DFT results

orthorhombic ZrPtSi (space group Pnma, No. 62), +1% axial strain in the [001] direction / GGA-PBEsol / energy difference ΔE with respect to the unstrained lattice 1.460 meV atom⁻¹ / uniaxial stress (+ tensile, − compressive) 2.905 GPa
trigonal SrTa2O6 (space group P-31m, No. 162), biaxially strained by +2.4% in the (10-10) plane / MACE-MPA-0+D3(BJ) (machine-learned potential) / energy difference ΔE with respect to the unstrained lattice 8.487 meV atom⁻¹ / average of the two in-plane principal stresses (tension taken as positive) 3.763 GPa
tetragonal RuO2 (space group P42/mnm, No. 136), biaxially strained by -2% in the (001) plane / MACE-MPA-0 (machine-learned potential) / energy difference ΔE with respect to the unstrained lattice 6.639 meV atom⁻¹ / average of the two in-plane principal stresses (tension taken as positive) -5.108 GPa
cubic W (space group Pm-3n, No. 223), -1.5% strain along [110], no Poisson relaxation / GGA-PBEsol / energy difference ΔE with respect to the unstrained lattice 6.074 meV atom⁻¹ / uniaxial stress (+ tensile, − compressive) -8.061 GPa
triclinic C19Cr2Fe3O19Sb2 (space group P-1, No. 2), -1% axial strain in the [010] direction / r2SCAN+rVV10 / energy difference ΔE with respect to the unstrained lattice 0.079 meV atom⁻¹ / uniaxial stress (+ tensile, − compressive) -0.243 GPa
monoclinic CrAu5 (space group C2/m, No. 12), +1% axial strain in the [001] direction / PET-OMat-S (machine-learned potential) / energy difference ΔE with respect to the unstrained lattice 0.367 meV atom⁻¹ / uniaxial stress (+ tensile, − compressive) 0.689 GPa
changchengite (IrBiS), -1.2% axial strain in the [001] direction / PET-OMat-S (machine-learned potential) / energy difference ΔE with respect to the unstrained lattice 1.879 meV atom⁻¹ / uniaxial stress (+ tensile, − compressive) -2.540 GPa
orthorhombic InGaO3 (space group Cmc21, No. 36), biaxially strained by -1% in the (010) plane / rev-vdW-DF2 / energy difference ΔE with respect to the unstrained lattice 2.054 meV atom⁻¹ / average of the two in-plane principal stresses (tension taken as positive) -2.387 GPa
cubic IrNi7 (space group Fm-3m, No. 225), +3% strain along [001], no Poisson relaxation / MACE-MPA-0 (machine-learned potential) / energy difference ΔE with respect to the unstrained lattice 9.705 meV atom⁻¹ / uniaxial stress (+ tensile, − compressive) 8.813 GPa
rhombohedral Sr3Sb2O8 (space group R-3m, No. 166), biaxially strained by -2% in the (0001) plane / GGA-PBEsol / energy difference ΔE with respect to the unstrained lattice 5.086 meV atom⁻¹ / average of the two in-plane principal stresses (tension taken as positive) -2.483 GPa
ThCu2Sb2 (space group P-3m1), +2.25% biaxial strain in the (0001) plane / SevenNet-l3i5 (machine-learned potential) / energy difference ΔE with respect to the unstrained lattice 5.163 meV atom⁻¹ / average of the two in-plane principal stresses (tension taken as positive) 1.491 GPa
tetragonal La3Ni2S6 (space group I4/mmm, No. 139), biaxially strained by +2.4% in the (001) plane / HSE / energy difference ΔE with respect to the unstrained lattice 14.57 meV atom⁻¹ / average of the two in-plane principal stresses (tension taken as positive) 4.268 GPa
wurtzite CdO, +2% axial strain in the [11-20] direction / PET-OMat-S (machine-learned potential) / energy difference ΔE with respect to the unstrained lattice 1.180 meV atom⁻¹ / uniaxial stress (+ tensile, − compressive) 1.090 GPa
monoclinic In3Al3Se2Te4 (space group Cm, No. 8), biaxially strained by +0.5% in the (001) plane / r2SCAN+D3(BJ) / energy difference ΔE with respect to the unstrained lattice 0.239 meV atom⁻¹ / average of the two in-plane principal stresses (tension taken as positive) 0.259 GPa
orthorhombic Ag2HgGeSe4 (space group Pmn21, No. 31), biaxially strained by -1% in the (001) plane / r²SCAN / energy difference ΔE with respect to the unstrained lattice 1.289 meV atom⁻¹ / average of the two in-plane principal stresses (tension taken as positive) -0.714 GPa
rhombohedral Na3Ag3As2 (space group R-3m, No. 166), +2.4% axial strain in the [1-100] direction / PET-OMAD-S (machine-learned potential) / energy difference ΔE with respect to the unstrained lattice 1.333 meV atom⁻¹ / uniaxial stress (+ tensile, − compressive) 0.775 GPa